DFT results

## LaYAg$_2$Bi$_4$ in P4mm, No. 99
r²SCAN+rVV10 results
states at Fermi level with spin-orbit coupling: 0.30 per eV per atom

## KLiAgCl$_3$ in P2$_1$/m, No. 11
r²SCAN with spin–orbit coupling results
valence spin splitting: 0.00 meV
valence spin splitting coefficient α: 0.00 eV Å
conduction spin splitting: 0.00 meV
conduction spin splitting coefficient α: 0.00 eV Å